First-principles data

[DFT-PBE] Mn23Er6C (Fm-3m, no. 225) (remark: 4f levels left out): theoretical gap between filled and empty bands at the mesh's k-points, which can be wider than the band gap (0 if under 0.1 eV) = 0.00 eV
[DFT-PBEsol] In5ScN6 (P31m), on the lattice of In5AlN6: shear modulus (Hill average) = 46.20 GPa, Young's modulus (Hill average) = 127.2 GPa, elastic constant C11 = 240.2 GPa, elastic constant C12 = 149.1 GPa, elastic constant C13 = 133.2 GPa
[TPSS] Cr2Hf4CN (P-3m1, no. 164): theoretical band gap = 0.00 eV
[CHGNet 0.3.0 (machine-learned potential)] GaInCu2Se4 (I-4, no. 82): volume = 24.0 Å³ per atom
[DFT (LDA)] ZnMg2O3 (P3m1, no. 156), ε_biax = -1.6% in the (0001) plane: lattice constant a = 3.187 Å, lattice constant c = 15.45 Å, density = 3.960 g/cm³, mean distance to the nearest neighbour = 1.941 Å, shortest distance from O to its first shell of neighbours = 1.930 Å, longest distance from O to its first shell of neighbours = 1.961 Å
[MACE-MPA-0 (machine-learned potential)] Mn3CdSe4 (P3m1, no. 156) (remark: without LO-TO splitting): top optical phonon = 201 cm⁻¹
[DFT-PBEsol] Zn4Mn (Im-3m, no. 229) (remark: not the ground state): volume = 18.0 Å³ per atom
[PET-MAD-S 1.6 (machine-learned potential)] PbBa2GeF12 (C2/m, no. 12), uniaxially strained by -1.5% along [010]: volume = 14.8 Å³ per atom
[optB88-vdW] PdTe2, 2D slab, biaxial strain ε_∥ = +2% (remark: without LO-TO splitting): top optical phonon = 202 cm⁻¹
[MACE-MPA-0 (machine-learned potential)] Al5Ag2Ni (Pmm2, no. 25), ε_biax = -1.2% in the (001) plane: energy relative to the unstrained cell = 1.401 meV/atom, mean in-plane stress, positive in tension = -1.182 GPa
[DFT-PBE] Al2PAs (R3m): lowest optical phonon at the zone centre (negative if imaginary) = 90.33 cm⁻¹
[DFT-PBE] ordered W0.5Mo0.5O3, 2D slab (remark: doubtful): ionization potential = 8.76 eV